Computed values

## hydroxylated α-cristobalite SiO2(101) (single silanols, 4.9 OH/nm²), Si atom (in a molecule with no bond to the surface; bonded to O and 3 C) of intact adsorbed SiMe3(OEt), adsorbed at a surface density of 0.61 × 10¹⁴ per cm²
HSE06 ΔSCF on r²SCAN+rVV10 geometries results
remark: not checked against measurements
core-level Si 2p3/2 binding-energy shift (relative to Si bonded to O and 3 C in gaseous SiMe3(OEt)): 0.16 eV